Crystal & Symmetry & Case & Method & Remark & Result \\
\hline
gaseous CBrI & - & name: bromoiodomethylene & ωB97X-D3(BJ) & - & q_Hirshfeld(C) -0.11 e; q_Hirshfeld(Br) 0.05 e; q_Hirshfeld(I) 0.06 e \\
gaseous InH(OMe) & - & name: hydrido(methoxo)indium & binary-encounter-Bethe (BEB) theory on Hartree-Fock orbitals with an ωB97M-V threshold & not checked against measurements & electron-impact ionisation rate coefficient for Maxwellian electrons at kT = 2 eV 3.9e-16 m³/s; electron-impact ionisation rate coefficient for Maxwellian electrons at kT = 3 eV 2.5e-15 m³/s; electron-impact ionisation rate coefficient for Maxwellian electrons at kT = 5 eV 1.3e-14 m³/s; electron-impact ionisation rate coefficient for Maxwellian electrons at kT = 10 eV 6.3e-14 m³/s \\
splitting of MoO(OH)Br₂* into co-products MoOBr₂* and OH* on the (321) face of molybdenum & - & - & r2SCAN+rVV10//rev-vdW-DF2 & this method puts whole depositions too far uphill; a pose with a barely broken bond is lower & ΔrE for separately adsorbed species -0.58 eV \\
gaseous SiMe(OH)2⁺ & - & singlet, cation of: dihydroxo(methyl)silicon & ωB97X-D3(BJ) & - & zero-point energy correction 1.792 eV \\
the gas-phase reaction SbMe2(SMe) → SbMe2 + SMe & - & - & a collision-limit estimate on CCSD(T)//PBE0-D3(BJ) & not checked against measurements & upper-limit estimate of log10(k∞ / s⁻¹) at T = 200 °C -9.3; upper-limit estimate of log10(k∞ / s⁻¹) at T = 300 °C -4.6; upper-limit estimate of log10(k∞ / s⁻¹) at T = 400 °C -1.2 \\
one Ta atom on free-standing monolayer 1H-WS2 with a vacancy of one W and all its six S neighbours & - & where it lands & r2SCAN+rVV10 & - & Ta Bader charge 1.05 e; Hirshfeld spin moment of Ta 0.00 μB; total spin moment of the cell 1 μB; r_min(Ta–S) 2.40 angstrom; r_min(Ta–W) 2.86 angstrom \\
solid Ti(C11H23N2)2Cl2 (C11H23N2 has SMILES CCCCC(=NC(C)C)[N-]C(C)C) & - & molecular crystal, space group Pccn, 4 formula units per primitive cell & rev-vdW-DF2 & - & average Ti-Cl bond distance 2.319 angstrom; average Ti-N bond distance 2.083 angstrom; shortest nonbonded H...H distance between molecules 2.13 angstrom; closest intermolecular Cl···H contact 2.93 angstrom; closest intermolecular C···H contact 2.88 angstrom \\
gaseous V(SH) & - & name: (sulfanyl)vanadium & ωB97M-V//ωB97X-D3(BJ) & not checked against measurements & vertical IP 7.04 eV; adiabatic ionisation energy 7.00 eV; adiabatic electron affinity (AEA) 1.02 eV \\
In-Ga-O in the amorphous phase (In:Ga at. ratio 1:1) & - & In atom (with a share of the trapped electrons; neighbours O at 2.09, 2.18, 2.24 and 2.36 Å; nearest metal In at 2.98 Å; 1.72 Å from the defect) at an O vacancy (charge 0; the missing O was bonded to 3 In; nearest metals In at 1.7 Å, In at 1.9 Å, In at 2.6 Å, Ga at 3.4 Å and Ga at 3.5 Å) & LAK ΔSCF on r2SCAN geometries & not checked against measurements; a learned potential made the glass & indium 3d core-level binding energy minus its mean value in the film without defects -0.20 eV \\
body-centered cubic Ta & - & ruthenium–vacancy pair moving on the tantalum sublattice, path: the lowest for long-range travel & DFT-PBEsol & this method missed its lab check & migration volume ΔVm = ∂Em/∂P 1.6 Å³; biaxial strain sensitivity of the activation energy for migration, (110) plane, tension positive, signed minimum over orientations -35 meV/%; rate of change of the diffusion barrier with equibiaxial tensile strain in the (110) plane, highest value over orientations -6 meV/%; strain derivative of the migration barrier for uniaxial stress along [100] (tensile strain positive) -6 meV/% \\
antipolar orthorhombic (Pbca) ZrO2 with Y on 12.5% of the cation sites, Ti on 6.25% of the cation sites and compensating vacancies on 3.12% of the O sites & - & stress-free, one quasi-random Zr26Y4Ti2O62 cell & r2SCAN+rVV10 & - & cell volume per cation 34.16 Å³ \\
clean Si(100)-p(2×2) with buckled dimers & - & reaction Si2H6 → SiH2(SiH3)* + H*, 1.18 nm² cell, gas at 10 Pa & transition-state theory on r2SCAN+rVV10 & this method missed its lab check on sticking probabilities; a lower path may exist; the product can fall back, so it assumes a further step that takes 1 s & log10 of the net turnover frequency in s⁻¹ at 150 °C, neglecting competing reactions 4.5; log10 of the net turnover frequency in s⁻¹ at 250 °C, neglecting competing reactions 4.2; log10 of the net turnover frequency in s⁻¹ at 350 °C, neglecting competing reactions 3.7; log10 of the net turnover frequency in s⁻¹ at 450 °C, neglecting competing reactions 2.6 \\
Co & P6₃/mmc & boron diffusing interstitially, ferromagnetic, in the slowest direction, along [001] & RPBE + harmonic transition-state theory & this method missed its lab check on diffusivities & log₁₀ D (D in m²/s) at 100 °C -22.8; log₁₀ D (D in m²/s) at 400 °C -15.4; log₁₀ D (D in m²/s) at 800 °C -11.9; diffusion Ea (local Arrhenius slope, 400 °C) 1.23 eV; log₁₀ of the diffusivity prefactor in m²/s at 400 °C -6.2 \\
gas-phase reaction SiMe3(SiCl3) → SiMe3 + SiCl3 & - & - & a collision-limit estimate on ωB97M-V//PBE0-D3(BJ) & not checked against measurements & upper-limit estimate of log10(k∞ / s⁻¹) at T = 200 °C -19.6; upper-limit estimate of log10(k∞ / s⁻¹) at T = 300 °C -12.8; upper-limit estimate of log10(k∞ / s⁻¹) at T = 400 °C -7.9 \\
β-Si₃N₄ & - & carbon at an interstitial site (Cᵢ), charge +1, spin 1/2, about C1 symmetry, nucleus: C with 2 N at 1.36 to 1.50 Å and 1 Si at 1.82 Å, part of the defect and with the most spin & PBEsol on HSE06 geometries & - & isotropic HFCC for ¹³C 66.6 MHz; ¹³C anisotropic hyperfine parameter b (A∥ = a + 2b) 63.9 MHz; net spin within the atom's Voronoi cell 0.602 electrons \\
C dangling bond (backed by three Si) near the interface of nitrided SiO2 on 4H-SiC(11-20) & - & 0.7 Å into the 4H-SiC from interface 2, total charge 0, reaction: C• + H2 → C-H + H & LC-ωPBE & one path at one site in one model; the same calculation in HSE06 missed its lab check & initial-state energy relative to the isolated neutral dangling bond and gas-phase H₂ 0.06 eV; ETS relative to neutral DB + H₂(g) 0.73 eV; final-state energy on the reaction path, measured from the unreacted neutral dangling bond and isolated H₂ 0.03 eV; reaction energy ΔEr with non-interacting reactants and non-interacting products -0.01 eV \\
aqueous SiF₃-OSi(OH)F₂ + HF + H₃O⁺ reaction (Si–O cleavage, SiO₂ cluster model) & - & 3 further explicit waters, etchant at 1 mol/L, its parts already together, an alternative to the lowest path found, associative path & LC-ωPBE-D3(BJ)/SMD//B3LYP-D4 & this method missed its lab check & maximum Gibbs energy rise from the reactants or any minimum to a later transition state at 25 °C 44.7 kJ/mol \\
Ru(0001)-p(2×2)-O (θ = 1/4, hcp sites) & - & Cl atom (bonded to Si) of intact adsorbed SiH2Cl2, coverage 0.99 per nm² & PBEsol ΔSCF on r2SCAN+rVV10 geometries & not checked against measurements; at best metastable, as a reacted form is lower; the hole is probably overscreened in this small cell; a charge-transfer final state, so the main line may lie higher & Cl 2p3/2 binding energy shift relative to Cl bonded to Si in gas-phase SiH₂Cl₂ (work function of the adsorbate-free surface added) -1.15 eV \\
wurtzite ZnO & P6₃mc & cobalt-for-zinc substitution (CoZn), in its lowest form at each charge & DFT-r2SCAN & not checked against measurements & (+/0) defect level above the top of the valence band 0.58 eV; pressure derivative of the (+1/0) level position above the valence-band maximum -8 meV/GPa; pressure derivative of the (+1/0) level depth below the conduction-band minimum 18 meV/GPa \\
bilayer of a-Al₂O₃ on top of a-InGa₃Zn₂O₈ & - & O atom (bonded to 1 Al at 1.81 Å, 1 Ga at 1.89 Å and 1 Zn at 1.95 Å; 3.0 Å from the defect's centre; 0.2 Å into the amorphous InGa3Zn2O8 from the interface) at interstitial H (charge +1; 0.7 Å into the amorphous InGa3Zn2O8 from the interface) in a stack & PBEsol ΔSCF on HSE06 geometries & atoms' shifts narrowly missed their lab check; one small model of the interface; includes a wider rearrangement of the stack & O 1s core-level shift (CLS) referenced to the same atom in the defect-free cell 1.48 eV; initial-state component of the O 1s CLS vs. the same atom in the defect-free cell 1.56 eV; screening part of the defect-induced O 1s core-level shift (same atom, with vs. without the defect) -0.08 eV \\
the aqueous cleavage of the Ge-Si bond of Ge(SiH3)2F-SiH3 (a cluster model of SiGe) by HF2⁻ & - & 3 further explicit waters, etchant at 1 mol/L, direct path with no adduct & ωB97M-V/SMD//B3LYP-D4 & this method missed its lab check; ωB97M-V's barriers for Ge and SiGe are far above those from measured etch rates & gas-phase electronic contribution to the activation free energy at 25 °C 37.9 kJ/mol; continuum solvation component of the Gibbs free energy barrier at 25 °C 57.3 kJ/mol; zero-point component ΔE_ZPE of the Gibbs activation energy at 25 °C -2.9 kJ/mol; ΔH_therm contribution to ΔG‡(25 °C) 4.1 kJ/mol; entropy correction (-TΔS) to the Gibbs activation energy at 25 °C 46.8 kJ/mol \\
a-In–Ga–Zn–O with cation ratio In:Ga:Zn = 1:3:6 & - & O atom (bonded to 1 In, 1 Ga and 2 Zn; 3.62 Å from the defect) at an O vacancy holding one H (charge -1; as H on metal; the missing O was bonded to 2 Ga and 1 Zn; nearest metals Ga at 1.8 Å, Zn at 2.0 Å, Ga at 2.4 Å, Zn at 2.5 Å and Zn at 3.1 Å) & DFT-r2SCAN & not checked against measurements; a learned potential made the glass; it may ionize in a larger cell; metals trap two of the electrons, and in HSE06 such forms are almost never as stable as charge +1; without the cell's charged background, about 0.2 eV higher per unit of positive charge; with the core hole its sign may differ & initial-state chemical shift of the O 1s binding energy from its mean in the defect-free film 0.15 eV; initial-state O 1s core-level shift (CLS) from the same atom's binding energy in the pristine structure 0.02 eV \\
amorphous In-Ga-Zn oxide (In:Ga:Zn = 4:2:3) & - & In atom (bonded to 5 O at 2.05 to 2.25 Å), defect-free, quenched sample 1 & HSE06 on r2SCAN geometries & such values missed their lab check, which had only other elements; a learned potential made the glass & C_Q(¹¹⁵In) -230 MHz \\
polar dissociation of an isolated WOCl molecule to WO⁺ and Cl⁻ by electron impact & - & - & B2GP-PLYP-D3(BJ)//ωB97X-D3(BJ) & not checked against measurements & thermodynamic threshold energy at 0 K 8.84 eV \\
gaseous Cr(PF3)2 & - & name: bis(trifluorophosphine)chromium & binary-encounter-Bethe (BEB) theory on Hartree-Fock orbitals with an ωB97M-V threshold & not checked against measurements; Hartree-Fock's electronic state may differ from DFT's & electron-impact ionisation rate coefficient for Maxwellian electrons at kT = 2 eV 6.5e-16 m³/s; electron-impact ionisation rate coefficient for Maxwellian electrons at kT = 3 eV 3.1e-15 m³/s; electron-impact ionisation rate coefficient for Maxwellian electrons at kT = 5 eV 1.5e-14 m³/s; electron-impact ionisation rate coefficient for Maxwellian electrons at kT = 10 eV 7.4e-14 m³/s \\
single gas-phase pair of neutral H and Ba atoms & - & lowest electronic state found, head-on collision, by centre-of-mass energy & scalar-relativistic MP2 & not checked against measurements & classical turning point at 1 eV 1.510 angstrom; classical turning point at 3 eV 1.367 angstrom; classical turning point at 10 eV 1.114 angstrom; classical turning point at 30 eV 0.854 angstrom; classical turning point at 100 eV 0.586 angstrom; classical turning point at 300 eV 0.3754 angstrom \\
3C-SiC (space group F-43m) with 1.56% of the C atoms replaced by N (7.6×10²⁰ cm⁻³) & - & periodic array of neutral dopants, at the undoped r2SCAN lattice, no spin-orbit coupling & TASK on r2SCAN geometries & not checked against measurements & v_doped/v_undoped (band velocity at the Fermi surface, supercell folding corrected) 1; Bloch spectral weight of the unfolded band at the Fermi level EF 97 %; contribution of nitrogen orbitals to the band on the Fermi surface (FS) 1.2 %; fraction of the band on the replaced host atom prior to doping, at the Fermi surface 0.4 % \\
O in place of one Si atom 5.1 Å below the Si/Ti-terminated Ti5Si3(0001) surface & - & O relaxes off the site & BEEF-vdW on rescaled rev-vdW-DF2 geometries & the same calculation in rev-vdW-DF2 missed its lab check on pure metals & energy to replace one silicon atom with oxygen, using gaseous H₂O minus H₂ as the source and solid silicon as the sink 1.47 eV \\
TaRuB & Pmma & r2SCAN structure, axes b < c < a & HSE06 + Boltzmann transport with a constant mean free path & not checked against measurements & transverse ordinary magnetoresistance Δρ/ρ0 (three-axis mean, B × mean free path = 100 T·nm) 2.2 %; transverse ordinary magnetoresistance Δρ/ρ0 (three-axis mean, B × mean free path = 1000 T·nm) 66 %; longitudinal Lorentz-force magnetoresistance Δρ/ρ0 (three-axis mean, B × mean free path = 100 T nm) 0.91 %; longitudinal Lorentz-force magnetoresistance Δρ/ρ0 (three-axis mean, B × mean free path = 1000 T nm) 13 % \\
silanol-terminated SiO₂(101) in the α-cristobalite structure, αOH = 4.9 OH/nm² (single silanols only) & - & reaction O-Sn(NMe2)3* + OH → O-Sn(NMe2)2(OH)* + NMe2 (ligand's substitution by a radical; following O-H* + Sn(NMe2)4 → O-Sn(NMe2)3* + HNMe2; the grafted Sn is bonded to one O of the surface), 1.63 nm² cell & transition-state theory on ωB97M-V//r2SCAN+rVV10 with a CCSD(T) cluster correction & not checked against measurements; an electron probably moves on adsorption; the products lie above the transition state; the saddle may be that of another motion; the surface has already gained unpaired spins & base-10 logarithm of the rate constant (s⁻¹) at 100 °C, with the adsorbed state as the initial state 9.0; base-10 logarithm of the rate constant (s⁻¹) at 200 °C, with the adsorbed state as the initial state 9.7; base-10 logarithm of the rate constant (s⁻¹) at 300 °C, with the adsorbed state as the initial state 10.2; base-10 logarithm of the rate constant (s⁻¹) at 400 °C, with the adsorbed state as the initial state 10.6 \\
Si₃Ge in the P-4m2 structure with 2.08% substitution of Si by Sb (7.5×10²⁰ cm⁻³) & - & ordered alloy, periodic array of neutral dopants, site beside 2 Si and 2 Ge, at the undoped r2SCAN lattice, site symmetry mm2, no spin-orbit coupling & HSE06 on r2SCAN geometries & not checked against measurements; another form is close in energy, and other methods may prefer it; the sampled k-points may miss some valleys & Fermi level position above the CBM (pristine host, same electron density, compensating jellium) 0.409 eV \\
gas-phase reaction Hf(NMe2)3(NEt2) → Hf(NMe2)2(NEt2) + NMe2 & - & - & a collision-limit estimate on PBE0-D3(BJ) & not checked against measurements & upper-limit estimate of log10(k∞ / s⁻¹) at T = 200 °C -21.5; upper-limit estimate of log10(k∞ / s⁻¹) at T = 300 °C -14.3; upper-limit estimate of log10(k∞ / s⁻¹) at T = 400 °C -9.2 \\